DFT (r2SCAN) gives an O atom (bonded to 2 In, 1 Ga and 1 Zn; 2.69 Å from the defect) at interstitial H (charge +1; as a hydroxyl; nearest metals In at 2.5 Å, In at 2.6 Å, Zn at 2.7 Å, In at 2.8 Å and Zn at 2.8 Å) in amorphous In-Ga-Zn oxide (In:Ga:Zn = 1:1:2) (remark: such values missed their lab check; a learned potential made the glass) a ¹⁷O NMR quadrupolar coupling parameter C_Q of 2.70 MHz and an electric field gradient asymmetry parameter of 0.58.

harmonic transition-state theory on rev-vdW-DF2 predicts that the loss of one H atom from adsorbed CH3C(CH)OH to the Pt(111) surface, leaving CH2C(CH)OH* and H* (remark: this method missed its lab check on barriers) has a log10 of the forward rate constant in s⁻¹ at 200 °C of 4.4, a log10 of the forward rate constant in s⁻¹ at 300 °C of 5.9, a log10 of the forward rate constant in s⁻¹ at 400 °C of 7.0 and a log10 of the reverse rate coefficient in s⁻¹ per surface site at 300 °C, for unit coverages of the reacting species of 5.0.

r²SCAN+rVV10//rev-vdW-DF2 predicts that CH3NH2(a) → CH2NH2(a) + H(a) on the Si-terminated (112) face of the tetragonal polymorph of MoSi2 (remark: not checked against measurements) has a reaction energy with each species adsorbed separately of 0.03 eV.

DFT (r2SCAN) gives H_i in an W(110)/a-Al2O3/W(110) stack (1.1 Å from the electrode's outer plane at interface 1, 8.8×10¹³ per cm²) (remark: one site in one model; unstable Bader basins) a Bader charge transfer from defect to electrode, in electrons gained by the electrode of -0.37 and an atoms-in-molecules (AIM) net charge on the hydrogen atom of -0.49 e.

rev-vdW-DF2 predicts that W in place of one Si atom 5.4 Å below the Si-terminated C49-TiSi2(021) surface (axes a < c < b) (remark: this method missed its lab check on pure metals; the real surface would probably be partly covered by its own adatoms) has an E_sub (W replacing Si, solid W and Si as references) of 1.93 eV.

HSE06 (partly with r²SCAN force constants) + T-matrix and Boltzmann transport predicts that an Al interstitial defect in cubic diamond (C) (charge -1, no free-carrier scattering, 1e20 defects/cm³) (remark: the same calculation in r2SCAN missed its lab check on dopants that give free carriers; from a small supercell, whose images affect the defect strongly) has a lattice thermal conductivity (T = 300 K, boundary mean free path Λ_b = 20 nm) of 53.3 W/(m K), a lattice thermal conductivity (T = 300 K, boundary mean free path Λ_b = 100 nm) of 117 W/(m K) and a lattice thermal conductivity (T = 300 K, boundary mean free path Λ_b = 1000 nm) of 220 W/(m K).

rev-vdW-DF2 predicts that the reaction CH3CC* → CH2CC* + H* on Ru/Si-terminated CsCl-type RuSi(110) (remark: this method missed its lab check) has a reaction barrier measured from the adsorbed reactant of 1.27 eV.

DFT (r2SCAN) predicts that an O atom (bonded to 1 In, 1 Ga and 1 Zn; 3.26 Å from the defect) at interstitial H (charge +1; as a hydroxyl; nearest metals Ga at 2.4 Å, Zn at 2.5 Å, Ga at 2.9 Å, In at 3.0 Å and In at 3.0 Å) in a-In–Ga–Zn–O with cation ratio In:Ga:Zn = 1:3:2 (remark: such values missed their lab check; a learned potential made the glass) has a ¹⁷O NMR quadrupolar coupling parameter C_Q of 4.48 MHz and an electric field gradient asymmetry parameter of 0.15.

HSE06 + one-dimensional multiphonon theory gives an Ir interstitial defect in beta-Si3N4 (net spin 1 μB at charge -2 and 0 μB at charge -3, in a metastable form at charge -3) (remark: one charge is never the lowest (negative U); the repulsion is overstated; such values missed their lab check badly, and real capture can be far faster) a direct non-radiative multiphonon capture cross-section for electrons at 300 K, defect initially in charge state -2 of 4.4e-22 cm², a direct non-radiative multiphonon capture cross-section for electrons at 150 K, defect initially in charge state -2 of 1.2e-23 cm², a direct non-radiative multiphonon capture cross-section for electrons at 450 K, defect initially in charge state -2 of 2.7e-21 cm², a nonradiative electron capture coefficient at 300 K, direct multiphonon emission, for a center initially in charge state -2 of 6e-15 cm³/s and a thermal activation energy of σ_n near 300 K, electron capture at q = -2 of 0.12 eV.

a collision-limit estimate on CCSD(T)//PBE0-D3(BJ) predicts that the gas-phase reaction SiF2(OH)2 → SiF(OH)2 + F (remark: not checked against measurements) has an upper bound on log10(k∞/s⁻¹) at 200 °C of -58.4, an upper bound on log10(k∞/s⁻¹) at 300 °C of -45.2 and an upper bound on log10(k∞/s⁻¹) at 400 °C of -35.9.

harmonic transition-state theory on rev-vdW-DF2 predicts that the loss of one Cl atom from adsorbed MoO2Cl2 to the Mo(111) surface, leaving MoO2Cl* and Cl* (remark: this method missed its lab check on barriers; the barrier may be too low, as DFT didn't follow the whole path; it probably has a faster way to split) has a log10 of the forward rate constant in s⁻¹ at 200 °C of 12.0, a log10 of the forward rate constant in s⁻¹ at 300 °C of 12.2, a log10 of the forward rate constant in s⁻¹ at 400 °C of 12.3, a log10 of the reverse rate coefficient in s⁻¹ per surface site at 300 °C, for unit coverages of the reacting species of 6.0 and a log₁₀ of the surface reaction probability per collision from the gas phase at 300 °C of 0.0.

PBEsol ΔSCF on r²SCAN+rVV10 geometries gives an Al atom (in AlCl; bonded to Cl, and to 3 O of the surface) of the adsorbed product of the step O-H* + O-AlMeCl* → (O)2AlCl* + CH4 (earlier: AlMe2Cl monomer binds at O-H and loses Me as CH4) on hydroxylated (0001) surface of α-Al2O3 with a bridging OH density of 15.3 nm⁻² (coverage 0.73 per nm²) (remark: its lab check passed, but had no case like this; the product may have lower forms) an Al 2p3/2 relative binding energy (substrate line set to zero) of 0.58 eV.

CCSD(T)//ωB97X-D3(BJ) gives the reaction MnOBr2(g) + e⁻ → MnOBr(g) + Br⁻(g) (remark: not checked against measurements; some of this molecule's thresholds have a large triples correction; spin-contaminated) a thermochemical onset at 0 K of -0.91 eV.

r²SCAN+rVV10 gives a coherent epitaxial Ta layer on the clean TiN(111) surface with Ti as the outermost substrate layer (remark: this method missed its lab check on wetting; the slab's magnetism may be an artefact) a per-atom energy of deposited monolayer 1 relative to the unstrained bulk metal (negative if the film wets the substrate) of 0.33 eV, a layer-resolved formation energy per atom, ML 2, relative to unstrained bulk metal of 0.02 eV, a layer-resolved formation energy per atom, ML 3, relative to unstrained bulk metal of 0.11 eV, a change in surface energy on adding the first monolayer, relative to the bulk metal of 0.67 J/m² and a cohesive energy per atom of the first monolayer on the substrate, including film–substrate bonding, vs. free atoms (positive = bound) of 7.98 eV.

scalar-relativistic Hartree-Fock gives a pair of neutral Se and Cd atoms in vacuum (lowest electronic state found, spin-unrestricted) (remark: unlike r2SCAN's) a number of excess majority-spin electrons at a distance of 0.4 Å of 2, a number of excess majority-spin electrons at a distance of 0.7 Å of 2, a number of excess majority-spin electrons at a distance of 2.2 Å of 2 and a number of excess majority-spin electrons at a distance of 2.4 Å of 2.

ωB97X-D3(BJ) gives gaseous CClBr2I⁺ (doublet, rearranged, cation of: dibromochloroiodomethane) (remark: the ion is at best metastable) a Hirshfeld charge on C of -0.02 e, a Hirshfeld charge on Cl of 0.11 e, a lowest net atomic charge on Br from Hirshfeld population analysis of 0.14 e, a maximum Br partial atomic charge (Hirshfeld) of 0.27 e, a Hirshfeld charge on I of 0.50 e and an unpaired spin population on carbon from Hirshfeld analysis of 0.02.